First-principles data

compound & space group & functional & formation energy per atom [eV per atom] \\
\hline
CH$_2$O$_2$F$_2$·HF & P2$_1$, #4 & r2SCAN+rVV10 & -1.49 \\
CsVWO$_6$ & Cc, #9 & HSEsol & -2.35 \\
Os$_2$O$_3$Br$_4$ & Pmmm, #47 & vdW-DF-cx & -0.58 \\
Ca$_2$Cu$_3$Zn$_8$Al$_6$ & R$\bar{3}$m, #166 & DFT-PBEsol & -0.23 \\
Tl$_2$Mo$_4$O$_{13}$ & P6$_3$, #173 & r2SCANh & -1.89 \\
MgSb2O & Pmna & DFT-r2SCAN & -1.33 \\
Hg$_4$Ni$_4$OF$_{13}$ & F$\bar{4}$3m, #216 & DFT-r2SCAN & -1.82 \\
K$_5$Te & Pmmn, #59 & DFT-r2SCAN & -0.52 \\
Y$_4$C$_3$ & I$\bar{4}$3d, #220 & DFT-r2SCAN & -0.39 \\
Mg$_5$Sc$_2$O$_8$ & I4/mmm, #139 & DFT-r2SCAN & -3.14 \\
Cd2AuInTe4 & Pmn21 & r2SCAN+rVV10 & -0.36 \\
ThCr2Si2-type BaRu2As2 & I4/mmm & DFT-r2SCAN & -0.81 \\